Crystal, Case, Functional, Bader charge state (average net charge) of newly added N attached to 3 W [e], "r(N-W), average bond length for added N atoms bonded to 3 W [Å]"
"initially bare W(110), after adsorbing 1.2 N per nm²", 0.85 nm² cell, r2SCAN+rVV10, -1.36, 2.020